| Compound | Space group | System | Method | Remark | Result |
|---|---|---|---|---|---|
| bare Cu(111) slab | - | reaction [CH3O3S]* + Ru(tmm)(CO)3 → [CH3O3S]Ru(tmm)(CO)2* + CO (Ru(tmm)(CO)3 = tricarbonyl(trimethylenemethane)ruthenium) at a full inhibitor layer of methanesulfonic acid (bound by MeSO3H → CH3SO3* + ½ H2; 5.4 per nm²), 1.48 nm² supercell, gas pressure 10 Pa | transition-state theory on rev-vdW-DF2//r2SCAN+rVV10 | not checked against measurements; an unconfirmed saddle; the reference layer relaxed to a lower form; with estimated vibrations | Arrhenius activation energy of the reaction from the adsorbed state (250 °C) 1.87 eV; log10 of the rate constant of the reaction from the adsorbed state in s⁻¹ (250 °C) -5.0; log10 of the reverse rate constant in s⁻¹ (250 °C) 7.5; log10 of the reaction probability per collision (250 °C) -19.6 |
| isolated neutral Sn–Lu diatomic system | - | lowest-lying state found, measured from the free-atom dissociation limit | scalar-relativistic Hartree-Fock | not checked against measurements | interaction energy (0.4 Å apart) 7911.2 eV; interaction energy (0.45 Å apart) 5440.9 eV; interaction energy (0.5 Å apart) 3842.5 eV; interaction energy (0.6 Å apart) 2074.1 eV; interaction energy (0.7 Å apart) 1187.8 eV; interaction energy (0.8 Å apart) 699.0 eV |
| hcp Pb | - | (0001) single crystal, transport along [11-20], fully diffuse surface scattering (p = 0) | r2SCAN + a Boltzmann size-effect model | the phonons aren't converged; the lattice has imaginary phonons at 295 K in one or more functionals | thin-film resistivity at 295 K (5 nm thick) 35.9 μΩ cm; thin-film resistivity at 295 K (10 nm thick) 31.6 μΩ cm; thin-film resistivity at 295 K (20 nm thick) 29.5 μΩ cm |
| the gas-phase dissociation Pt(CO)3⁺ → Pt(CO)2 + CO⁺ | - | - | ωB97M-V//ωB97X-D3(BJ) | not checked against measurements | dissociation energy at 0 K 6.73 eV |
| tetragonal HfSiO4 | I41/amd | Vac_Hf center, lowest formation energy configuration for each q | r²SCAN | not checked against measurements | lowest principal value of the elastic dipole (positive if it expands the crystal) (charge 0) -3.3 eV; middle principal value of the elastic dipole (positive if it expands the crystal) (charge 0) 7.2 eV; highest principal value of the elastic dipole (positive if it expands the crystal) (charge 0) 9.2 eV |
| amorphous phase of In-Ga-Zn-O with 5:1:3 cation stoichiometry | - | O atom (bonded to 2 In and 2 Zn at 1.96 to 2.18 Å), non-defective cell, melt-quench realization 2 | r2SCAN with semicore states | such values missed their lab check; a learned potential made the glass; the sign means little, as η is near 1 | quadrupole coupling C_Q of ¹⁷O 1.83 MHz |
| elementary step CCCCC* → CCCC* + C* on the silicon-terminated (011) surface of PtSi (indexed with b < a < c) | - | - | harmonic transition-state theory on r2SCAN+rVV10//rev-vdW-DF2 | the same calculation in rev-vdW-DF2 missed its lab check on barriers; a much lower path may exist | log10 of the forward rate constant in s⁻¹ (200 °C) -11.6; log10 of the forward rate constant in s⁻¹ (300 °C) -7.3; log10 of the forward rate constant in s⁻¹ (400 °C) -4.3; log10 of the backward rate constant in s⁻¹ (300 °C, per site at unit coverages) 0.7 |
| monoclinic InGaZnO4 | P2/m | Al_Ga-O_i, Ga and Zn ordered in rows, charge +1, spin 1/2, about Cs symmetry, nucleus: O with 1 O at 1.31 Å and 2 In at 2.27 Å, part of the defect, 1.31 Å from the atom with the most spin | r2SCAN on HSE06 geometries | - | quadrupole coupling eQVzz/h of ¹⁷O 15.5 MHz; net spin on the atom (in its Voronoi cell) 0.398 electrons |
| gaseous Si(OH)3(NHC6H5) | - | - | ωB97X-D3(BJ) | - | dipole moment 0.90 D |
| alpha-quartz SiO2 | P3221 | Fe_Si center, charge -2, spin 2, about C2 symmetry, nucleus: Si with 4 O at 1.55 to 1.65 Å, 3.14 Å from the atom with the most spin, mean of 2 alike | DD-PBE0 on HSE06 geometries | the isotropic part lacks core polarization | isotropic ²⁹Si hyperfine coupling a -2.47 MHz; axial ²⁹Si hyperfine coupling b (A∥ = a + 2b) -0.46 MHz |
| gas-phase dissociation SiH2(py)⁺ → SiH2 + pyridine⁺ | - | py: pyridine | ωB97M-V//ωB97X-D3(BJ) | not checked against measurements | dissociation energy at 0 K 3.91 eV |
| gas-phase ion-pair dissociation e⁻ + CH2Cl → CH2⁺ + Cl⁻ + e⁻ | - | - | CCSD(T)//ωB97X-D3(BJ) | not checked against measurements | thermochemical threshold energy at 0 K 10.81 eV |